{"compound": "InGaZnO4 (IGZO)", "space_group": "P2/m", "system": "manganese substituting for gallium (Mn(Ga)), Ga and Zn ordered in rows, charge 0, spin 2, about Cs symmetry, nucleus: Mn with 5 O at 1.90 to 1.97 Å, part of the defect and with the most spin", "method": "DD-PBE0 on HSE06 geometries", "remark": "not checked against measurements", "quadrupole coupling eQVzz/h of ⁵⁵Mn [MHz]": 57.7}
{"compound": "monoclinic HfO2", "space_group": "P21/c", "system": "Mn on Hf's site, charge +2, spin 5/2, about C1 symmetry, nucleus: Mn with 6 O at 1.83 to 2.05 Å, part of the defect and with the most spin", "method": "PBEsol on HSE06 geometries", "remark": "not checked against measurements", "quadrupole coupling eQVzz/h of ⁵⁵Mn [MHz]": 18.9}
{"compound": "wurtzite gallium nitride", "space_group": "P6_3mc", "system": "manganese substituting for gallium (Mn(Ga)), charge +2, spin 1, about C3v symmetry, nucleus: Mn with 4 N at 1.81 Å, part of the defect and with the most spin", "method": "HSE06 hybrid DFT", "remark": "not checked against measurements", "quadrupole coupling eQVzz/h of ⁵⁵Mn [MHz]": 3.72, "field-gradient asymmetry η": 0.00}
{"compound": "diamond cubic silicon", "system": "interstitial manganese atom (Mn(i)), charge +1, spin 2, about C3v symmetry, nucleus: Mn with 10 Si at 2.40 to 2.78 Å, part of the defect and with the most spin", "method": "PBEsol on HSE06 geometries", "remark": "not checked against measurements", "quadrupole coupling eQVzz/h of ⁵⁵Mn [MHz]": -28.2}